Calculated properties

According to HSE, tetragonal FeCu2Ga (P4/mmm) has a magnetic moment of 0.7 μB/atom.
At the r2SCAN+rVV10 level, Ge2MnTe4 (R-3m) (+1.5% biaxial strain in the (0001) plane) shows a strain normal to the (0001) plane of -1.174 %.